ScCu2Tl (Fm-3m) / isotropic Eliashberg theory in r2SCAN / superconducting transition temperature from isotropic Eliashberg theory 0.0 K